Task: estimate the r2SCAN result for Mn4Ni4PtSn (space group #166).
Answer: volumetric mass density 9.44 g/cc, ΔE vs. competing phases 39 meV per atom, cohesive energy (E_coh) 4.38 eV atom⁻¹ and DOS(EF) 0.41 per eV per atom

Q: What does PBE give for Sc2Zr3Os4Cl2 (space group #115)?
A: The volumetric mass density is 8.87 g/cc, the ΔE vs. competing phases is 104 meV per atom, the cohesive energy (E_coh) is 6.57 eV atom⁻¹ and the DOS(EF) is 0.42 per eV per atom.

Q: What does r²SCAN+U give for CuVF8 (space group #12)?
A: The magnetic energy difference ΔE = E_other − EFM (lowest-energy other order) is -144 meV per magnetic atom.

Task: estimate the r²SCAN+rVV10 result for KLi2WO3F3 (space group #11).
Answer: ΔHf -2.80 eV atom⁻¹

Task: estimate the r2SCAN result for Co5S4 (space group #215).
Answer: volumetric mass density 4.92 g/cc, cohesive energy (E_coh) 4.26 eV atom⁻¹ and DOS(EF) 0.428 per eV per atom

Task: estimate the r²SCAN+rVV10 result for BaBi3 (space group #221).
Answer: volumetric mass density 9.52 g/cc, ΔE vs. competing phases 47 meV per atom, cohesive energy (E_coh) 3.03 eV atom⁻¹ and DOS(EF) 0.51 per eV per atom

Task: estimate the r²SCAN+rVV10 result for MgBeH3F7 (space group #143).
Answer: ΔHf -2.64 eV atom⁻¹

Q: What does PBE give for Pr2Cr2Si4C (space group Cmmm) (no spin)?
A: The bulk modulus B0 is 129 GPa.

Task: estimate the a learned potential, on a structure that the potential relaxed and DFT didn't result for Na12Ti7V10O35 (space group P-6m2).
Answer: mean atomic volume of the structure optimised with a machine-learned potential and not with DFT 10.69 Å3/atom, formation energy from a machine-learning potential on its own relaxed structure without DFT relaxation -2.610 eV atom⁻¹ and ΔE_MLIP vs. competing phases (MLIP-relaxed, not DFT-relaxed) 54 meV per atom

Task: estimate the r²SCAN+rVV10 result for Ta2Si3Te (space group #63).
Answer: V/N 17.9 Å3/atom

Task: estimate the r2SCAN result for ThMn2Ge2 (space group I4/mmm).
Answer: V/N 18.9 Å3/atom

Task: estimate the r2SCAN result for TcO2 (technetium dioxide) (space group #60).
Answer: largest atomic magnetic moment 0.60 Bohr magnetons, μ0M 0.00 T and magnetic energy difference ΔE = E_other − EFM (lowest-energy other order) -62 meV per magnetic atom

Task: estimate the DD-r²SCANH with spin-orbit coupling result for ZrIBr (space group #160).
Answer: theoretical energy gap 1.10 eV

Task: estimate the r²SCAN+U fit to orders result for 2H-barium manganite (space group #194) (transition: Néel).
Answer: mean-field Néel temperature T_N from energy mapping 442 K and Weiss temperature θ from a fit to spin-configuration energies -440 K

Task: estimate the r2SCAN result for Sr2HfO4 (space group #64).
Answer: V/N 15.2 Å3/atom

Task: estimate the PBE result for TaMn2 (space group #227).
Answer: volumetric mass density 12.17 g/cc, ΔE vs. competing phases 22 meV per atom, cohesive energy (E_coh) 5.51 eV atom⁻¹ and DOS(EF) 1.40 per eV per atom